First-principles data

compound	symmetry	measured	theory	bulk modulus [GPa]
LaLuS2	R3m	-	DFT (PBEsol)	92
PbSi5C6	Pmm2	-	DFT (PBEsol)	196
RhPSe	P213	-	DFT (PBEsol)	169
CaLaCdCu	F-43m	-	DFT (LDA)	55
TiIrCo2	P4/mmm	-	DFT (PBEsol)	268
Mg3HgSe4	Pm-3m	-	PET-OMat-S (machine-learned potential)	59
AuAlSiSe4	I-4	-	PET-OMat-S (machine-learned potential)	35
Mo2Sn3Pb	Fmm2	-	DFT (PBEsol)	124
V2H	C222	VH0.5 (alloy): bulk modulus = 193.5 GPa (298 K, DAC XRD compression)	SOGGA	204
Ba4Sn3O10	I4/mmm	-	DFT (PBEsol)	130
CoAuBi3	P21/m	-	DFT (PBEsol)	63
Mg3CdO4	P3m1	-	PET-OMAD-S (machine-learned potential)	112